Simulation summary

[r2SCAN+rVV10] As2 Cs3 Na1 Rb2 (P3m1): per-atom electron population of the occupied As(4p) states = 4.7, barycentre of the filled part of the As 4p band referenced to the valence band edge Ev = -0.43 eV
[r2SCAN] LaRhO3 (Imma): nearest-neighbour Rh–O distance = 2.04 Å, nearest-neighbour La–O distance = 2.36 Å